Computed values

PBE0-D3(BJ)/SMD//B3LYP-D4 run on Si–N bond cleavage by HF together with H3O⁺ in the silicon nitride cluster model SiH(OH)2-NHSiH3 in aqueous solution, 1 M pre-complexed etchant, +3 explicit H2O, associative route (remark: this method missed its lab check) finished: Gibbs energy of the reactant complex relative to the separated reactants (25 °C) = 9.9 kJ/mol
r2SCAN+rVV10 run on wurtzite ZnO with 4.17% of the anions replaced by S, Zn48O46S2 cell at zero stress, uniform ferroelectric switching through the h-BN-like structure (remark: not checked against measurements) finished: switching barrier = 131.1 meV per formula unit, energy of the reversed state relative to the start, with the dopants left in place = 0.0 meV per formula unit, spontaneous polarization (half the charge switched along c) = 84.2 μC/cm²
transition-state theory on r2SCAN+rVV10 run on otherwise H-covered 3C-SiC(001)-2×1, reaction H(g) + SiH2Cl* → SiH2* + HCl(g) (abstraction by a radical) at a surface Si atom, neighbouring Si atom carrying H, lateral cell area 1.52 nm² (remark: this method missed its lab check on barriers) finished: log10 of the rate of crossing the barrier in s⁻¹ (from the gas at 1 Torr, per free site, 1100 °C) = 4.4, log10 of the rate of crossing the barrier in s⁻¹ (from the gas at 1 Torr, per free site, 1350 °C) = 4.7, log10 of the rate of crossing the barrier in s⁻¹ (from the gas at 1 Torr, per free site, 1600 °C) = 4.9
HSE06 hybrid DFT run on α-quartz silica (P3_221), nearest-neighbor Zr_Si–Zr_Si pair, charge +1, spin 1/2, about C1 symmetry, nucleus: Si with 4 O at 1.61 Å, 4.24 Å from the atom with the most spin (remark: the isotropic part lacks core polarization) finished: principal ²⁹Si hyperfine value (smallest in size) = -0.38 MHz, principal ²⁹Si hyperfine value (middle in size) = -0.59 MHz, principal ²⁹Si hyperfine value (largest in size) = -1.18 MHz
transition-state theory on r2SCAN+rVV10 run on Co/Au(111) (single adatom, B step, triangular microfacet) (remark: this method missed its lab check on barriers) finished: rate per path of hopping along the step's foot (25 °C) = 4.2e+06 s⁻¹, rate per path of hopping along the step's foot (100 °C) = 6.1e+07 s⁻¹, rate per path of hopping along the step's foot (250 °C) = 1.3e+09 s⁻¹, rate per path of hopping along the step's foot (400 °C) = 7.1e+09 s⁻¹
rev-vdW-DF2 run on Pd(111) (clean surface), ordered monolayer of the phosphonic acid C8H19O3P (R-PO(OH)2 → RPO3H* + ½ H2, R = octyl), surface density 3.81 molecules per nm², 1 in each cell (remark: this kind of calculation missed its lab check; r2SCAN+rVV10's magnetism here may be an artefact; such changes were mostly too negative; without spin, though the layer may be magnetic) finished: change in work function on coating = -1.20 eV
r2SCAN meta-GGA run on Sb at the Σ11 symmetric tilt grain boundary of bcc Mo with boundary plane (332) and tilt axis [1-10], A = 0.93 nm² per solute (remark: this method missed its lab check) finished: segregation energy from a substitutional site in bulk Mo (negative if bound) (most stable site) = -0.81 eV
r2SCAN meta-GGA run on cubic indium oxide, Ir_In, at the In site with 6 O neighbors (average distance 2.18 Å), spin moment 3 μB in the +3 charge state and 2 μB in the +2 charge state (remark: one charge would lose its carrier to a band; the host also self-traps holes; such barriers missed their lab check, and real ones can be far lower) finished: classical capture barrier from the configuration-coordinate curves (hole capture at charge +2) = 0.15 eV, Marcus capture barrier (hole capture at charge +2) = 0.15 eV
DD-PBE0 on HSE06 geometries run on cubic gallium arsenide, nearest-neighbor As_Ga–V_Ga pair, charge -2, spin 1/2, about Cs symmetry, nucleus: As with 3 Ga at 2.46 Å and 1 As at 2.58 Å, with the most spin (remark: the isotropic part lacks core polarization) finished: isotropic ⁷⁵As hyperfine coupling a = 236 MHz, axial ⁷⁵As hyperfine coupling b (A∥ = a + 2b) = 52.6 MHz
r2SCAN+rVV10 run on HfO2 + 12.5 at.% Y (cation basis), orthorhombic Pbca, antipolar, with 3.12% of O sites empty to balance the dopant charge, in-plane lattice fixed to the polar phase's (111) plane at +2% biaxial strain, most stable orientation of this phase, one Hf28Y4O62 special quasirandom structure (remark: not checked against measurements) finished: shortest edge of the pseudocubic cell = 5.090 Å, middle edge of the pseudocubic cell = 5.149 Å, longest edge of the pseudocubic cell = 5.258 Å
PBEsol ΔSCF on r2SCAN+rVV10 geometries run on dimerized (100) surface of Si0.5Ge0.5 with (2×1) periodicity and one hydrogen atom adsorbed on each dimer atom, surface Si atom (bonded to Si and 2 Ge, and to O of the adsorbate; level with the adsorbate-free surface's top heavy atom) beside reacted HCHO (turned into CH3O (with H from the slab, on Si)), adsorbate coverage of 0.82 per nm² (remark: one random arrangement of the alloy; other products may be lower) finished: core-level Si 2p3/2 binding energy (from the vacuum level of the adsorbate-free surface, calibrated to one measured line) = 104.77 eV, core-level Si 2p3/2 binding-energy shift (relative to the substrate's own line) = 0.69 eV
DD-RSH-CAM run on stibnite Sb2S3 (Pnma), P on S's site, on the 4c site with 3 Sb neighbours at a mean 2.72 Å (remark: a further charge may be stable; this method missed its lab check) finished: highest stable charge = 5 e, lowest stable charge = -1 e
PW6B95-D3(BJ)//ωB97X-D3(BJ) run on gas-phase SnHCl···BH3 adduct formed prior to ligand exchange to SnH2 and BH2Cl, singlet state (remark: not checked against measurements) finished: enthalpy at 298 K relative to the separated reactants = -156.6 kJ/mol
r2SCAN+rVV10 run on hydroxylated monoclinic HfO2(-111), with 2.3 terminal OH and 2.3 bridging OH per nm², surface O atom (bonded to 3 Hf, and to W of the adsorbate; 1.2 Å below the adsorbate-free surface's top heavy atom) beside reacted W(NtBu)2(NMe2)2 (turned into C12H31N4OW (with OH from the slab, on Hf and O)), coverage 0.57 per nm² (remark: other products may be lower) finished: shortest bond length O-Hf = 2.17 Å, longest bond length O-Hf = 2.23 Å, bond length O-W (to the adsorbate) = 2.23 Å
PBE0-D3(BJ)/SMD//B3LYP-D4 with no outer waters run on aqueous conversion of [TeO(C3H3O4)2(OH)3]⁻ (octahedral, singlet, ligand bound by 2 carboxyl O, protonated at carboxyl O ×2) to [Te(C3H2O4)(C3H3O4)(OH)4]⁻ (octahedral, singlet, ligand bound by 2 carboxyl O, protonated at carboxyl O), balanced by liquid water; ligand, in any protonation state: malonate (remark: not checked against measurements) finished: standard Gibbs energy change at 25 °C = 14.2 kJ/mol
DD-PBE0 on HSE06 geometries run on diamond cubic silicon (Fd-3m), nearest-neighbor Se_Si–O_i pair, charge +1, spin 1/2, about Cs symmetry, nucleus: Si with 3 Si at 2.33 to 2.35 Å and 1 Se at 2.59 Å, with the most spin, mean of 2 alike (remark: probably depends on the cell's size; the isotropic part lacks core polarization) finished: isotropic ²⁹Si hyperfine coupling a = -43.9 MHz, axial ²⁹Si hyperfine coupling b (A∥ = a + 2b) = -16.6 MHz
RPBE//rev-vdW-DF2 run on reaction Al(N(CH3)2)2I* → Al(N(CH3)2)I* + N(CH3)2* on Al/Cu-terminated η2-CuAl(001) (axes b < c < a) (remark: this method puts whole depositions too far uphill) finished: reaction energy (each species adsorbed separately) = 0.13 eV
r2SCAN+rVV10 run on hydroxylated rutile SnO2 (110) surface with terminal and bridging OH densities of 4.7 and 4.7 nm⁻² respectively, reaction OH* + H2O2 → OOH* + H2O (surface group's replacement), in-plane supercell area 1.29 nm² (remark: not checked against measurements; a lower path may exist; sensitive to the slab's thickness) finished: activation barrier (from the adsorbed state) = 1.09 eV, transition-state energy (relative to the separated reactants) = 0.43 eV, reverse barrier (from the adsorbed products) = 1.00 eV
optB86b-vdW on r2SCAN geometries run on Ti2AlC (P6_3/mmc), Ga diffusing by the vacancy mechanism, substitutional on the Al site, paired with V_Al (remark: the same calculation in r2SCAN missed its lab check) finished: activation energy of diffusion at a fixed vacancy concentration = 0.75 eV
rev-vdW-DF2//r2SCAN+rVV10 run on adsorbed BF3 on an unsupported WS2 monolayer, 0.72 intact molecules per nm² (remark: not checked against measurements) finished: adsorption energy (negative if bound) = -0.21 eV
transition-state theory on ωB97M-V//PBE0-D3(BJ) run on gas-phase reaction AlMeCl2 + NH3 → AlCl2(NH2) + CH4 (remark: not checked against measurements; the barrier from the reactants' complex may be much higher) finished: log10 of the rate per molecule in s⁻¹ under 100 Pa of the co-reactant (200 °C) = -0.3, log10 of the rate per molecule in s⁻¹ under 100 Pa of the co-reactant (300 °C) = 0.1, log10 of the rate per molecule in s⁻¹ under 100 Pa of the co-reactant (400 °C) = 0.4
HSE06 hybrid DFT run on quartz-type germanium dioxide, nearest-neighbor F_O–H_i pair, charge +1, spin 1/2, about C1 symmetry, nucleus: Ge with 3 O at 1.76 to 1.94 Å, part of the defect and with the most spin (remark: this charge is never the stable one; the isotropic part lacks core polarization) finished: isotropic ⁷³Ge hyperfine coupling a = -864 MHz, axial ⁷³Ge hyperfine coupling b (A∥ = a + 2b) = -16.9 MHz
r2SCAN with a full core hole run on a-GaZnO (Ga:Zn = 1:5), O atom (of a hydroxyl; neighbours Zn at 2.02 Å (which has 4 O), Zn at 2.11 Å (5 O), Zn at 2.12 Å (4 O); H at 0.968 Å; 0.97 Å from the defect) at interstitial H (charge +1; as a hydroxyl; nearest metals Zn at 2.3 Å, Zn at 2.4 Å, Zn at 2.5 Å, Zn at 2.7 Å and Zn at 2.7 Å) (remark: such values missed their lab check; a learned potential made the glass; includes a lasting rearrangement of the glass) finished: shift of the onset of the O K-edge absorption (relative to the same atom without the defect) = 1.72 eV, shift of the centroid of the O K-edge absorption (relative to the same atom without the defect) = 0.64 eV
PBEsol on rescaled r2SCAN geometries run on an extra F atom in amorphous Ti42C17N41, in one cell, at the most stable site, with nearby atoms Ti 2.06, Ti 2.10, Ti 2.20 Å away, without zero-point energy (remark: not checked against measurements; a site's energy may be too low, if the glass itself settled; a cell of the glass isn't fully settled; a most stable site has a host atom moved to another place, and a lower one may have been missed; a learned potential made the glass) finished: solution energy at the most stable site (per atom, from F2 gas) = -4.50 eV
B3LYP-D4/C-PCM run on third transition state in the aqueous cleavage of the Si-O bond of Si(OH)3-OAl(OH)3⁻ (a cluster model of a silicate of Al) by F⁻, 3 further explicit waters, etchant at 1 mol/L, associative path; at this point: Si-O breaks (remark: continuum solvation is poor at so high a charge) finished: Si-O distance (bond to the leaving group) = 2.288 Å, magnitude of the imaginary frequency = 155 cm-1
HSE06 hybrid DFT run on α-alumina, nearest-neighbor Y_Al–Y_Al pair, charge +2, spin 1, about C1 symmetry, nucleus: Y with 9 O at 2.04 to 2.91 Å, part of the defect, 6.14 Å from the atom with the most spin (remark: the isotropic part lacks core polarization) finished: principal ⁸⁹Y hyperfine value (smallest in size) = 2.59 MHz, principal ⁸⁹Y hyperfine value (middle in size) = 3.97 MHz, principal ⁸⁹Y hyperfine value (largest in size) = 4.08 MHz
TASK run on O-vacancy defect near the interface between SiO2 and Ge(001), a-SiO2 side, 2.8 Å from interface 2, site with 2 Si nearest neighbors (remark: one site in one model; shallow levels aren't counted) finished: stable charge across the gap of Ge = 0.00 e
HSE06 hybrid DFT run on an N vacancy near the interface of Si3N4 on the polar faces of Al0.25Ga0.75N, 3.9 Å into the Al0.25Ga0.75N from interface 1, the metal face, (0001), of Al0.25Ga0.75N against Si3N4, at a site bonded to 4 Ga (remark: one site in one model; a metastable level; this method missed its lab check) finished: transition level above valence band of amorphous Si3N4 (+2/+1) = -0.21 eV, transition level below conduction band of amorphous Si3N4 (+2/+1) = 4.65 eV
HSE06 ΔSCF on r2SCAN+rVV10 geometries run on bare MgO (100) substrate, O atom (bonded to C, and to Mg of the surface; one of 2 alike) of intact adsorbed CoCp(CO)2, adsorbate coverage of 0.71 per nm² (remark: not checked against measurements; less sure, as electrons probably drifted into a level that the hole pulls down) finished: core-level O 1s binding-energy shift (relative to O bonded to C in gaseous CoCp(CO)2) = -0.35 eV
optB88-vdW//rev-vdW-DF2 run on scission of surface-bound SiHCH2CHCH2 into surface-bound CH2CHCH2 and SiH on the Co/Si termination of CoSi2(110) (remark: not checked against measurements; the surface itself rearranges) finished: reaction energy (each species adsorbed separately) = 0.26 eV
r2SCAN meta-GGA run on amorphous 1:1:2 indium-gallium-zinc oxide, O atom (bonded to 1 Ga and 2 Zn; 3.14 Å from the defect) (the lower in coupling of 2 such) at an O vacancy (charge 0; the missing O was bonded to 1 Ga and 3 Zn; nearest metals Ga at 1.4 Å, Zn at 1.7 Å, Zn at 1.7 Å, Zn at 2.3 Å and Zn at 3.3 Å) (remark: such values missed their lab check; a learned potential made the glass) finished: quadrupole coupling C_Q of ¹⁷O = 4.58 MHz, field-gradient asymmetry η = 0.30
a mean-field microkinetic model on r2SCAN+rVV10//rev-vdW-DF2 (worse than guessing on published processes) run on MoCl5→SiCl4→H2 thermal ALD of MoSi2 on Mo/Si-terminated tetragonal MoSi2 (110), doses: 10 Pa for 2 s then 100 Pa for 10 s then 100 Pa for 10 s, with 5 s purges (remark: this model missed its lab check; no growth of MoSi2; that may be false, as this functional puts deposition too far uphill) finished: net Mo growth per cycle (400 °C) = 0.00 atoms/nm², net Si growth per cycle (400 °C) = 0.00 atoms/nm²